Computed values

crystal  case  method  remark  areal density of contacts from the film's Hf to the electrode's Ru [per nm²]  shortest length of contacts from the film's Hf to the electrode's Ru [Å]  mean length of contacts from the film's Hf to the electrode's Ru [Å]
a shorted capacitor of polar (Pca21) Hf0.5Zr0.5O2 (111) between Ru(0001) electrodes  6 cation planes thick, ordered alloy, hcp Ru strained to fit the film, abrupt single-domain model, polarization counted from cubic fluorite, with 1 O added for each outermost cation at its top interface, polarized toward the top interface, at the interface that the polarization points away from  r²SCAN+rVV10  not checked against measurements  15.5  3.00  3.43